First-principles data

formula, symmetry, system, method, lowest zone-centre optic mode frequency (negative when imaginary) [cm⁻¹]
BeMg3STe3, R3m, -, r2SCAN meta-GGA, 65.29
Y2O2BrI, P4mm, +2.25% shear strain between [110] and [001], HSE06+D3, 54.79